Computed values

We ran PET-MAD-S 1.6 (machine-learned potential) on ordered Sc0.375Ga0.25Al0.375N [P3m1] and found that its elastic constant C44 is 56.28 GPa, its Poisson's ratio (Hill average) is 0.316, its longitudinal speed of sound in a polycrystal is 8.203 km/s, its transverse speed of sound in a polycrystal is 4.258 km/s and its elastic Debye temperature is 617.9 K. When CdHgZnTe3 [P3m1] is calculated with DFT (PBE), the elastic constant C44 is 13.18 GPa, the Poisson's ratio (Hill average) is 0.323, the longitudinal speed of sound in a polycrystal is 3.021 km/s, the transverse speed of sound in a polycrystal is 1.546 km/s and the elastic Debye temperature is 158.9 K.